- hexagonal PtScY (P-62m): DFT (PBEsol) lowest optical phonon at the zone centre (negative if imaginary) 54.55 cm⁻¹
- V5Al2 (C2/m): DFT (PBEsol) lowest optical phonon at the zone centre (negative if imaginary) 149.9 cm⁻¹
- tetragonal ZnIr4Nb3 (P4/mmm): DFT (PBEsol) lowest optical phonon at the zone centre (negative if imaginary) 62.81 cm⁻¹
- trigonal Ti2CeO6 (P-31m): DFT (PBEsol) lowest optical phonon at the zone centre (negative if imaginary) 21.77 cm⁻¹
- orthorhombic Ni6Pt5Co (Immm): PET-OMat-S (machine-learned potential) lowest optical phonon at the zone centre (negative if imaginary) 83.96 cm⁻¹
- Nb5SiAs2 (I4/mcm): PET-MAD-S 1.6 (machine-learned potential) lowest optical phonon at the zone centre (negative if imaginary) 70.72 cm⁻¹
- Ti3MoN2 (C2/m): DFT (PBEsol) lowest optical phonon at the zone centre (negative if imaginary) 102.8 cm⁻¹
- tetragonal Ir8V (I4/mmm): DFT (PBEsol) lowest optical phonon at the zone centre (negative if imaginary) 113.5 cm⁻¹
- tetragonal Rh2W (I41/amd): DFT (PBEsol) lowest optical phonon at the zone centre (negative if imaginary) 90.12 cm⁻¹
- TaCrGe (P-62m): DFT (PBEsol) lowest optical phonon at the zone centre (negative if imaginary) 86.21 cm⁻¹
- Ti4VGa5 (P4/mmm): DFT (PBEsol) lowest optical phonon at the zone centre (negative if imaginary) 68.34 cm⁻¹
- orthorhombic CrW2 (Cmcm): MACE-MPA-0 (machine-learned potential) lowest optical phonon at the zone centre (negative if imaginary) 110.6 cm⁻¹
- orthorhombic PtPdRb2O4 (Amm2): DFT (PBEsol) lowest optical phonon at the zone centre (negative if imaginary) 59.44 cm⁻¹
- orthorhombic MgSr2Sb2 (Cmc21): SevenNet-0 (machine-learned potential) lowest optical phonon at the zone centre (negative if imaginary) 48.35 cm⁻¹
- rhombohedral SnAu2Mg4 (R-3m): DFT (PBEsol) lowest optical phonon at the zone centre (negative if imaginary) 50.88 cm⁻¹
- monoclinic TiLu2MgO6 (P21/c): SevenNet-l3i5 (machine-learned potential) lowest optical phonon at the zone centre (negative if imaginary) 64.09 cm⁻¹
- trigonal GaInSeTe (P3m1): rVV10 (remark: doubtful: it relaxed to a cell whose proportions differ from the given one's by over 8%) lowest optical phonon at the zone centre (negative if imaginary) 40.60 cm⁻¹
- tetragonal Zn3Au2Nb (P4/mmm): DFT (PBEsol) lowest optical phonon at the zone centre (negative if imaginary) 48.72 cm⁻¹
- tetragonal NiRh4Ir4 (I4/mmm): PET-OMat-S (machine-learned potential) lowest optical phonon at the zone centre (negative if imaginary) 119.6 cm⁻¹
- tetragonal Al3CoRu2 (P4/mmm): DFT (PBEsol) lowest optical phonon at the zone centre (negative if imaginary) 133.8 cm⁻¹
- monoclinic Ag6Pd2Pt (C2/m): DFT (PBEsol) lowest optical phonon at the zone centre (negative if imaginary) 68.82 cm⁻¹
- rhombohedral ZnCd4O5 (R3m): MACE-MPA-0 (machine-learned potential) lowest optical phonon at the zone centre (negative if imaginary) 29.42 cm⁻¹
- orthorhombic Al2GaAs3 (Cmc21): MACE-MPA-0 (machine-learned potential) lowest optical phonon at the zone centre (negative if imaginary) 77.03 cm⁻¹
- Mg4GaSn (P4/mmm): DFT (PBEsol) lowest optical phonon at the zone centre (negative if imaginary) 90.08 cm⁻¹
- orthorhombic Al2ZnCu2 (Pmmn): DFT (PBEsol) lowest optical phonon at the zone centre (negative if imaginary) 75.41 cm⁻¹
- tetragonal GaRh2CaGe (I4mm): MACE-MPA-0 (machine-learned potential) lowest optical phonon at the zone centre (negative if imaginary) 105.0 cm⁻¹
- tetragonal GaNi2Pt (I-4m2): PET-OMat-S (machine-learned potential) lowest optical phonon at the zone centre (negative if imaginary) 124.9 cm⁻¹
- monoclinic AgPt2B (P21/m): DFT (PBEsol) (remark: doubtful: it relaxed to a cell whose proportions differ from the given one's by over 8%) lowest optical phonon at the zone centre (negative if imaginary) 60.58 cm⁻¹
- orthorhombic Pt5Co (Cmmm): MACE-MPA-0 (machine-learned potential) lowest optical phonon at the zone centre (negative if imaginary) 91.53 cm⁻¹
- monoclinic Pd3Mg2As2 (C2/m): DFT (PBEsol) lowest optical phonon at the zone centre (negative if imaginary) 66.01 cm⁻¹
- Ni2Sn3 (R-3c): MACE-MPA-0 (machine-learned potential) lowest optical phonon at the zone centre (negative if imaginary) 40.59 cm⁻¹
- tetragonal Pd8Rh (I4/mmm): PET-OMat-S (machine-learned potential) lowest optical phonon at the zone centre (negative if imaginary) 112.0 cm⁻¹